3C-silicon carbide (F-43m, #216), titanium interstitial, lowest-energy structure on the migration pathway; PBEsol (remark: not checked against measurements); relaxation volume of the defect with charge +4, electron chemical potential at the VBM: 16.8 Å³; V_rel (q = +4, EF = CBM): 14.3 Å³
m-hafnium dioxide, defect pair of the hydrogen interstitial and the hydrogen interstitial, most favourable atomic arrangement for each defect charge; r2SCAN (remark: the pair may not be bound; not checked against measurements); relaxation volume of the defect with charge +2, electron chemical potential at the VBM: 0.2 Å³; V_rel (q = +2, EF = CBM): 1.9 Å³; formation energy shift per percent of tensile biaxial (001) strain, q = +2, at EF = EV: -75 meV/%; formation energy change per unit tensile strain under [100] uniaxial stress, q = +2, EF at the valence band maximum: 51 meV/%
B2 ruthenium aluminide (Pm-3m, #221), cadmium atom occupying a ruthenium lattice site; PBEsol (remark: not checked against measurements); trace of the relaxation volume tensor: 6.0 Å³; rate of change of formation energy with (001) in-plane biaxial tensile strain: -87 meV/%; formation energy change per unit tensile strain under [100] uniaxial stress: -29 meV/%
Rh2Si (Pnma, #62), rhodium vacancy defect, Wyckoff 4c site of Rh, shortest interatomic distance 2.39 Å (to Si); r2SCAN; point-defect relaxation volume from a 192-site supercell calculation: -5.6 Å³; distance from the vacancy to the nearest Si atom: 2.28 Å
rutile germanium oxide (P4_2/mnm, #136), defect pair of a silicon atom occupying a germanium lattice site and a germanium vacancy defect, most favourable atomic arrangement for each defect charge; HSE06 (remark: not checked against measurements); relaxation volume of the defect with charge -2, electron chemical potential at the VBM: 2.8 Å³; V_rel (q = -2, EF = CBM): -14.1 Å³
silicon, cobalt interstitial, lowest-energy structure on the migration pathway; HSE06 (remark: a rival form or path lies close; the same calculation in r2SCAN missed its lab check); relaxation volume in charge state 0: 0.3 Å³
hcp Ru (P63/mmc), Ga on Ru's site next to a vacancy of Ru, in the lowest form on its migration path; RPBE (remark: a rival form or path lies close; the same calculation in PBEsol missed its lab check); trace of the relaxation volume tensor: -2.8 Å³
IGZO (P2/m, #10), defect pair of a gallium-on-zinc antisite defect and an oxygen interstitial, cation-ordered structure, lowest-energy configuration for each charge state; DD-r²SCAN (remark: not checked against measurements); relaxation volume of the defect with charge -1, electron chemical potential at the VBM: 8.7 Å³; V_rel (q = -1, EF = CBM): 5.0 Å³; formation energy shift per percent of tensile biaxial (001) strain, q = -1, at EF = EV: -302 meV/%; formation energy change per unit tensile strain under [100] uniaxial stress, q = -1, EF at the valence band maximum: -82 meV/%